| Formula | Symmetry | Theory | Volume [Å³ per atom] |
|---|---|---|---|
| Ta3Cu2 | I4/mmm | hybrid DFT (HSE06) | 15.7 |
| YAs2P | Pm | DFT (r2SCAN) | 21.2 |